At the HSE06 level, a complex of an interstitial H atom and an interstitial H atom in alpha-Al₂O₃ (charge +1, spin 1/2, about C1 symmetry, nucleus: O with 4 Al at 1.87 to 2.01 Å and 1 H at 1.94 Å, 1.94 Å from the atom with the most spin) (remark: this charge is never the stable one) shows a ¹⁷O A_iso of -32.9 MHz, an anisotropic part b of the ¹⁷O hyperfine interaction (A∥ = a_iso + 2b) of -10.2 MHz, a ¹⁷O quadrupolar coupling constant CQ of 2.17 MHz, a ηQ of 0.52, an integrated spin magnetization in the atom's Voronoi volume of 0.056 electrons and a s-orbital spin population in the atom's PAW sphere of 0.004 electrons.
According to r2SCAN on r2SCAN+rVV10 geometries, one He atom in Si₃₆N₂₂C₂₈H₅₄ model of a-SiCN:H at 39 at% H (at one cell's lowest site, centred 2.68 Å from the nearest atom of the undisturbed glass, closest contact He to H 2.68 Å) (remark: not checked against measurements; the glass is a bond-switching model) has an E_sol (vs. free gas, < 0 if bound) of 0.00 eV.
At the HSE06-D3(BJ)//r2SCAN+rVV10 level, the ligand transfer Cl* + Sn(acac)2 → acac* + SnCl(acac), which hands acac to a top Hf atom (originally bonded to 4 O and 3 Cl) on chlorinated monoclinic HfO2(-111), with 9.2 Cl per nm² (1.31 nm² cell) (remark: r2SCAN+rVV10 missed its lab check on barriers; a lower path may exist; includes the strain of a crowded layer; the saddle may be that of another motion) shows an E(TS) − E(adsorbed state) of 1.06 eV, an ETS − E_separated reactants of 0.12 eV and an overall barrier height with desorption, max(Ej − Ei) for state j after state i of 1.08 eV.
According to PBE0-D3(BJ)/SMD//B3LYP-D4, the hydrolysis of the Si–O bond of Si(CH₃)₂(OH)-OSi(OH)₃ (a low-k organosilicate cluster model) in aqueous solution (3 further explicit waters, in pure water, associative path) (remark: this method missed its lab check; the change with temperature is unreliable) has a log10 of the Eyring rate constant per bond (s⁻¹) in pure water at 80 °C of -7.5 and a log10 of the Eyring rate constant per bond (s⁻¹) in pure water at 160 °C of -5.6.